Simulation summary

| Crystal | Space group | Functional | Remark | ΔH_f [eV per atom] |
|---|---|---|---|---|
| trigonal YCu2As2 | #164 | N12 | doubtful: it includes the strain energy of another functional's geometry | -0.56 |
| monoclinic Ti3Rh6FeCo2 | #12 | r²SCAN | not the ground state; doubtful: it relaxed to a cell whose proportions differ from the given one's by over 8% | -0.56 |